{"formula": "yttrium orthovanadate (YVO4)", "sg": "No. 141", "xc": "PBEsol+U", "computed widest gap near the Fermi level [eV]": 3.143, "computed gap between filled and empty levels [eV]": 3.143, "observed": "band gap 3.7 eV (host lattice of activated phosphor)"}
{"formula": "ZrV2MnO6", "sg": "No. 146", "case": "point defect Mn_Zr×, 40-atom cell", "xc": "HSE06", "remark": "doubtful", "computed widest gap near the Fermi level [eV]": 0.734}